compound & symmetry & case & method & remark & result \\
\hline
(11-20) AuCuSn$_{2}$ surface & P-3m1 & 6.5 Å film & PBE & - & density of states within about 0.2 eV of the Fermi level 0.589 states/eV per atom \\
RuAl2N3 & Pmmn & - & PBE & doubtful: it includes the strain energy of another functional's geometry & formation energy -0.53 eV/atom \\
(0 0 1) Mg$_{2}$ZnSi$_{2}$ surface & P2/c & 13.3 Å film & PBE & - & work function 3.38 eV \\
(0 0 1) γ-SnF$_{2}$ surface & - & 12.4 Å film & HSE06 & - & calculated band gap 4.37 eV \\